Task: estimate the SOGGA11 result for Sn3Ge3Se5Te (P4mm) (+1.6% (001) biaxial strain, out-of-plane dimension fixed).
Answer: total energy per atom referenced to zero strain 6.820 meV/atom and average of the two in-plane principal stresses (tension taken as positive) 3.018 GPa

Q: What does MACE-MPA-0 (machine-learned potential) give for CaSnTeO6 (P312) (+3% uniaxial strain along [1-100], other dimensions held)?
A: The total energy per atom referenced to zero strain is 8.367 meV/atom and the σ_uniaxial (tensile > 0) is 6.230 GPa.

Q: What does BEEF-vdW give for PbSi6CGe6 (Cm) ((001) in-plane biaxial strain of +1%)?
A: The total energy per atom referenced to zero strain is 1.954 meV/atom and the average of the two in-plane principal stresses (tension taken as positive) is 1.531 GPa.

Task: estimate the r²SCAN+D3(BJ) result for laitakarite (Bi4Se3) ((10-10) in-plane biaxial strain of +1%).
Answer: total energy per atom referenced to zero strain 1.069 meV/atom and average of the two in-plane principal stresses (tension taken as positive) 0.527 GPa

Task: estimate the DFT (PBEsol) result for La3YLu2O9 (P3m1) (+1.5% uniaxial strain along [0001]).
Answer: total energy per atom referenced to zero strain 0.935 meV/atom and σ_uniaxial (tensile > 0) 1.583 GPa

Task: estimate the MACE-MPA-0 (machine-learned potential) result for SrHOCl (P6_3mc) ((11-20) in-plane biaxial strain of +1.5%).
Answer: total energy per atom referenced to zero strain 1.580 meV/atom and average of the two in-plane principal stresses (tension taken as positive) 0.854 GPa

Task: estimate the r2SCAN meta-GGA result for Sn3SeTe2 (C2/c) (-1.6% biaxial strain in the (001) plane).
Answer: total energy per atom referenced to zero strain 3.262 meV/atom and average of the two in-plane principal stresses (tension taken as positive) -1.016 GPa

Q: What does DFT (PBEsol) give for HfZrPt2Pd4 (P4/mmm) (+1.6% biaxial strain in the (110) plane, other dimensions held)?
A: The total energy per atom referenced to zero strain is 11.52 meV/atom and the average of the two in-plane principal stresses (tension taken as positive) is 7.101 GPa.

Task: estimate the SevenNet-l3i5 (machine-learned potential) result for C3Si (Pmma) (+4.5% (001) biaxial strain, out-of-plane dimension fixed) (remark: doubtful: it relaxed to a cell whose proportions differ from the given one's by over 8%).
Answer: total energy per atom referenced to zero strain 46.79 meV/atom and average of the two in-plane principal stresses (tension taken as positive) 19.00 GPa

Q: What does r2SCAN meta-GGA give for Cu2CdGeS2Te2 (Fmm2) (+1.5% uniaxial strain parallel to [001])?
A: The total energy per atom referenced to zero strain is 0.676 meV/atom and the σ_uniaxial (tensile > 0) is 0.655 GPa.

Task: estimate the r²SCAN+D3(BJ) result for C20H16Br2 (P-1) ((001) in-plane biaxial strain of -0.75%).
Answer: total energy per atom referenced to zero strain 0.046 meV/atom and average of the two in-plane principal stresses (tension taken as positive) -0.155 GPa

Task: estimate the BEEF-vdW result for NiAgGa4 (P4/mmm) (-3% uniaxial strain along [001]) (remark: doubtful).
Answer: total energy per atom referenced to zero strain 2.443 meV/atom

Q: What does EAM (force field) give for Ti4MoCu3 (P4/mmm) (-0.8% uniaxial strain parallel to [100])?
A: The total energy per atom referenced to zero strain is 0.199 meV/atom and the σ_uniaxial (tensile > 0) is -0.531 GPa.

Q: What does PET-OMat-S+D3(BJ) (machine-learned potential) give for C3H12AlN (R3m) ((11-20) in-plane biaxial strain of +2.4%)?
A: The total energy per atom referenced to zero strain is 0.456 meV/atom and the average of the two in-plane principal stresses (tension taken as positive) is 0.299 GPa.

Q: What does PET-OMat-S (machine-learned potential) give for W2Ir3Co3 (P-6m2) ((11-20) in-plane biaxial strain of -0.75%)?
A: The total energy per atom referenced to zero strain is 2.860 meV/atom and the average of the two in-plane principal stresses (tension taken as positive) is -4.582 GPa.

Q: What does PET-OMat-S (machine-learned potential) give for NiCuAl2 (Imm2) ((001) in-plane biaxial strain of +2%)?
A: The total energy per atom referenced to zero strain is 7.879 meV/atom and the average of the two in-plane principal stresses (tension taken as positive) is 4.775 GPa.

Q: What does rigid-ion Morse (force field) give for BaSrO2 (P-6m2) (-2% uniaxial strain parallel to [11-20])?
A: The total energy per atom referenced to zero strain is 1.581 meV/atom and the σ_uniaxial (tensile > 0) is -1.348 GPa.

Q: What does r2SCAN meta-GGA give for Y3ScO6 (R3) (-1.6% uniaxial strain parallel to [0001])?
A: The total energy per atom referenced to zero strain is 1.623 meV/atom and the σ_uniaxial (tensile > 0) is -2.358 GPa.

Task: estimate the MACE-MPA-0 (machine-learned potential) result for a two-dimensional crystal of Sb2SeS2 (under an in-plane biaxial strain of +1.5%).
Answer: total energy per atom referenced to zero strain 1.699 meV/atom and avg. in-plane σ_2D (tension > 0) 0.410 N/m

Task: estimate the DFT (PBEsol) result for AuIn (Pnma) (+2.4% uniaxial strain parallel to [100]) (remark: doubtful).
Answer: total energy per atom referenced to zero strain 2.254 meV/atom

Q: What does PET-OMat-S+D3(BJ) (machine-learned potential) give for half-Heusler YNiBi ((001) in-plane biaxial strain of +1%)?
A: The total energy per atom referenced to zero strain is 2.728 meV/atom and the average of the two in-plane principal stresses (tension taken as positive) is 1.933 GPa.

Q: What does MACE-MPA-0 (machine-learned potential) give for Fe14CoNi (I4/mmm) (+1% biaxial strain in the (001) plane)?
A: The total energy per atom referenced to zero strain is 1.891 meV/atom and the average of the two in-plane principal stresses (tension taken as positive) is 2.563 GPa.

Q: What does r2SCAN meta-GGA give for Na2ZrSeO6 (R-3) ((0001) in-plane biaxial strain of -1%)?
A: The total energy per atom referenced to zero strain is 2.332 meV/atom and the average of the two in-plane principal stresses (tension taken as positive) is -3.268 GPa.

Task: estimate the SevenNet-0 (machine-learned potential) result for NbMoAl6 (P4/mmm) (-3% uniaxial strain parallel to [001]).
Answer: total energy per atom referenced to zero strain 5.434 meV/atom and σ_uniaxial (tensile > 0) -4.286 GPa